[r2SCAN meta-GGA] Mg4CuZn (I422): imaginary part of the dielectric constant due to interband transitions at 3 eV = 5.2, imaginary part of the dielectric constant due to interband transitions at 5 eV = 1.5
[r2SCAN meta-GGA] Sc3Co2Ge7 (Cmmm, #65): imaginary part of the dielectric constant due to interband transitions at 3 eV = 17, imaginary part of the dielectric constant due to interband transitions at 5 eV = 11
[r2SCAN meta-GGA] Hf2GeSb (P63/mmc): imaginary part of the dielectric constant due to interband transitions at 3 eV = 12, imaginary part of the dielectric constant due to interband transitions at 5 eV = 13
[r2SCAN meta-GGA] BaGa3 (P63/mmc, #194): imaginary part of the dielectric constant due to interband transitions at 0.5 eV = 70, imaginary part of the dielectric constant due to interband transitions at 0.75 eV = 40, imaginary part of the dielectric constant due to interband transitions at 1 eV = 24, imaginary part of the dielectric constant due to interband transitions at 1.25 eV = 20, imaginary part of the dielectric constant due to interband transitions at 1.5 eV = 18, imaginary part of the dielectric constant due to interband transitions at 2 eV = 11
[r2SCAN meta-GGA] Ca4RhCu (C2/c, #15): imaginary part of the dielectric constant due to interband transitions at 0.5 eV = 68, imaginary part of the dielectric constant due to interband transitions at 0.75 eV = 44, imaginary part of the dielectric constant due to interband transitions at 1 eV = 33, imaginary part of the dielectric constant due to interband transitions at 1.25 eV = 23, imaginary part of the dielectric constant due to interband transitions at 1.5 eV = 17, imaginary part of the dielectric constant due to interband transitions at 2 eV = 9.2
[r2SCAN meta-GGA] WFeIr2 (Pmmm, #47): imaginary part of the dielectric constant due to interband transitions at 0.5 eV = 49, imaginary part of the dielectric constant due to interband transitions at 0.75 eV = 32, imaginary part of the dielectric constant due to interband transitions at 1 eV = 26, imaginary part of the dielectric constant due to interband transitions at 1.25 eV = 24, imaginary part of the dielectric constant due to interband transitions at 1.5 eV = 26, imaginary part of the dielectric constant due to interband transitions at 2 eV = 34
[r2SCAN meta-GGA] RhIr2Pt (Pmm2): imaginary part of the dielectric constant due to interband transitions at 3 eV = 16, imaginary part of the dielectric constant due to interband transitions at 5 eV = 4.5
[r2SCAN+rVV10] Y5BiSe4 (C2/m, #12): imaginary part of the dielectric constant due to interband transitions at 0.5 eV = 66, imaginary part of the dielectric constant due to interband transitions at 0.75 eV = 20, imaginary part of the dielectric constant due to interband transitions at 1 eV = 8.5, imaginary part of the dielectric constant due to interband transitions at 1.25 eV = 4.9, imaginary part of the dielectric constant due to interband transitions at 1.5 eV = 3.7, imaginary part of the dielectric constant due to interband transitions at 2 eV = 3.2
[r2SCAN meta-GGA] LaAg4Ga2 (Cmmm, #65): imaginary part of the dielectric constant due to interband transitions at 3 eV = 6.5, imaginary part of the dielectric constant due to interband transitions at 5 eV = 7.3
[r2SCAN meta-GGA] Ca2Ag5Ga2 (P4/mmm, #123): imaginary part of the dielectric constant due to interband transitions at 3 eV = 4.5, imaginary part of the dielectric constant due to interband transitions at 5 eV = 4.0
[r2SCAN meta-GGA] MnCo2PtN (P4/mmm, #123): imaginary part of the dielectric constant due to interband transitions at 3 eV = 16, imaginary part of the dielectric constant due to interband transitions at 5 eV = 10
[r2SCAN meta-GGA] TiRhPdIn (I-4m2, #119): imaginary part of the dielectric constant due to interband transitions at 3 eV = 20, imaginary part of the dielectric constant due to interband transitions at 5 eV = 8.3